First-principles data

Formula	Space group	Theory	Result
Ag4PdF7	P1	r2SCAN	number of electrons in occupied 4d states per Ag atom 9.8; mean energy of the filled silver 4d states measured from the valence band edge -1.49 eV; number of electrons in occupied 4d states per Pd atom 8.3; mean energy of the filled palladium 4d states measured from the valence band edge -2.07 eV; number of electrons in occupied 2p states per F atom 5.7; mean energy of the filled fluorine 2p states measured from the valence band edge -4.13 eV
C14H12BF2NO2	Cc	r2SCAN+rVV10	number of electrons in occupied 2p states per O atom 4.4; mean energy of the filled oxygen 2p states measured from the valence band edge -4.77 eV; number of electrons in occupied 2p states per N atom 3.3; mean energy of the filled nitrogen 2p states measured from the valence band edge -6.11 eV; number of electrons in occupied 2p states per F atom 5.5; mean energy of the filled fluorine 2p states measured from the valence band edge -5.22 eV
Hf3 Pt3 Ti2	P63/mcm	r2SCAN	number of electrons in occupied 5d states per Hf atom 3.0; band center ε_5d − E_F of occupied Hf states -2.40 eV; number of electrons in occupied 3d states per Ti atom 2.9; band center ε_3d − E_F of occupied Ti states -1.78 eV; number of electrons in occupied 5d states per Pt atom 8.8; band center ε_5d − E_F of occupied Pt states -4.29 eV
Au3 Ge1 Sn4 Sr2	P-4m2	r2SCAN	number of electrons in occupied 4s states per Ge atom 1.6; band center ε_4s − E_F of occupied Ge states -8.40 eV; number of electrons in occupied 4p states per Ge atom 2.8; band center ε_4p − E_F of occupied Ge states -3.68 eV
Au1 Ca1 In4	Pmma	r2SCAN	number of electrons in occupied 5d states per Au atom 9.6; band center ε_5d − E_F of occupied Au states -5.12 eV; number of electrons in occupied 5s states per In atom 1.3; band center ε_5s − E_F of occupied In states -5.32 eV; number of electrons in occupied 5p states per In atom 2.1; band center ε_5p − E_F of occupied In states -3.20 eV
ordered BaIn0.5Ga0.5	Amm2	r2SCAN	number of electrons in occupied 4s states per Ga atom 1.4; band center ε_4s − E_F of occupied Ga states -5.72 eV; number of electrons in occupied 4p states per Ga atom 2.8; band center ε_4p − E_F of occupied Ga states -1.44 eV
F6 Gd1 Li1 Rb2	Fm-3m	r2SCAN	number of electrons in occupied 4p states per Rb atom 5.9; mean energy of the filled rubidium 4p states measured from the valence band edge -7.53 eV; number of electrons in occupied 5d states per Gd atom 1.1; mean energy of the filled gadolinium 5d states measured from the valence band edge -2.10 eV; number of electrons in occupied 4f states per Gd atom 7.1; mean energy of the filled gadolinium 4f states measured from the valence band edge -0.72 eV
C6H14N4O8S2	Cc	r2SCAN+rVV10	number of electrons in occupied 2p states per N atom 4.0; mean energy of the filled nitrogen 2p states measured from the valence band edge -7.57 eV; number of electrons in occupied 3p states per S atom 1.3; mean energy of the filled sulfur 3p states measured from the valence band edge -6.96 eV
Pb2 Sn3 Sr1 Te6	C2/m	r2SCAN+rVV10	number of electrons in occupied 6s states per Pb atom 1.9; mean energy of the filled lead 6s states measured from the valence band edge -7.87 eV; number of electrons in occupied 6p states per Pb atom 1.8; number of electrons in occupied 5s states per Sn atom 1.9; mean energy of the filled tin 5s states measured from the valence band edge -5.91 eV; number of electrons in occupied 5p states per Sn atom 1.9
Ga6 Ti3 V2	Pmmn	r2SCAN	number of electrons in occupied 3d states per Ti atom 3.0; band center ε_3d − E_F of occupied Ti states -1.60 eV; number of electrons in occupied 3d states per V atom 3.9; band center ε_3d − E_F of occupied V states -1.45 eV; number of electrons in occupied 4s states per Ga atom 1.1; band center ε_4s − E_F of occupied Ga states -6.61 eV
Bi5 Ca1	Cmmm	r2SCAN+rVV10	number of electrons in occupied 6s states per Bi atom 1.9; band center ε_6s − E_F of occupied Bi states -10.90 eV; number of electrons in occupied 6p states per Bi atom 3.3; band center ε_6p − E_F of occupied Bi states -2.68 eV
Ag1 Au2 Rb1 S2	C2/m	r2SCAN+rVV10	number of electrons in occupied 4p states per Rb atom 6.0; mean energy of the filled rubidium 4p states measured from the valence band edge -11.38 eV; number of electrons in occupied 4d states per Ag atom 9.8; mean energy of the filled silver 4d states measured from the valence band edge -4.13 eV; number of electrons in occupied 5d states per Au atom 9.6; mean energy of the filled gold 5d states measured from the valence band edge -3.90 eV